Calculated properties

* bixbyite In2O3 (Ia-3), Zn on In's site next to interstitial H, charge +1, spin 1/2, on the In site with 6 O at a mean 2.19 Å, about C1 symmetry, nucleus: In with 6 O at 2.14 to 2.21 Å, 2.16 Å from the atom with the most spin: r2SCAN on HSE06 geometries ¹¹⁵In nuclear quadrupole coupling constant -79.0 MHz, local spin population from Voronoi analysis -0.009 electrons
* InGaZnO4 (#10), defect pair of a F interstitial and substitutional F on the O site, Ga and Zn ordered in rows, charge +2, spin 1, on the O site with 2 Ga and 2 Zn at a mean 1.99 Å, about C1 symmetry, nucleus: In with 6 O at 2.15 to 2.24 Å, 3.08 Å from the atom with the most spin: HSE06 (remark: the defect's images may have set the spin's place) ¹¹⁵In nuclear quadrupole coupling constant 188 MHz, quadrupole asymmetry parameter 0.52, local spin population from Voronoi analysis -0.003 electrons, PAW-sphere s spin population of the atom -0.001 electrons, l = 1 component of the spin population in the atom's PAW sphere -0.002 electrons